Simulation summary

PbAg2Se2 (#164) by HSE12s -> calculated band gap 1.0 eV
In2Al2N3As (#6) by r²SCAN-L -> D(E) averaged from about 0.4 eV below to about 0.4 eV above EF 0.127 states/eV per atom